Simulation summary

r2SCAN meta-GGA run on Li2ZrTiO4 in I-4m2 finished: modulus of rigidity (G) = 109 GPa, Young's modulus = 266 GPa
rev-vdW-DF2 run on InSbS3 in Pnma finished: density ρ = 4.64 g/cm^3
r²SCAN+rVV10 run on AgAuSe2 in C2/m finished: mean atomic volume = 22 A^3/atom
r2SCAN meta-GGA run on Fe3Se5S in Pmn21 finished: modulus of rigidity (G) = 106 GPa, Young's modulus = 249 GPa